With r2SCAN, we obtain for Hf at the Cu(111)/TiN(111) coincidence interface with Ti-terminated TiN (solute on an Cu site, 1.1 Å from the interface, 0.66 nm²/solute, 4:3 matched surface cells, rotated 30°, TiN strained by -2.4%/-2.4%) (remark: not checked against measurements; an idealized interface, with no sites tried inside the TiN) an energy of the segregated solute minus that of the solute on a substitutional site in bulk Cu of 0.28 eV.
Calculations on Zr at the Σ13 symmetric tilt grain boundary of fcc Cu with boundary plane (431) and tilt axis [-111] (one solute per 0.98 nm² of GB, occupying the most loosely packed Cu site) with r2SCAN (remark: this method missed its lab check) yield an energy of the segregated solute minus that of the solute on a substitutional site in bulk Cu of -1.41 eV.
Calculations on Na at the Cu(111)/bcc Ta(110) coincidence interface (area per solute 0.78 nm², surface cell ratio 14:10, relative rotation 10.2°, residual Ta strain 3.1% / -2.7%) with PBEsol (remark: not checked against measurements; an idealized interface, with no sites tried inside the Ta) yield a ΔE_seg for the most stable segregation site, bulk Cu substitutional reference (negative = attractive) of -0.25 eV.
With PBEsol, we obtain for F at the Cu(111)/TaN(0001) coincidence interface with N-terminated WC-type TaN (solute coverage 1 atom per 0.66 nm², 4:3 coincidence cell, 30° rotation, TaN strained -0.6% and -0.6%) (remark: not checked against measurements; an idealized interface, with no sites tried inside the TaN) a ΔE_seg for the most stable segregation site, bulk Cu substitutional reference (negative = attractive) of -0.63 eV.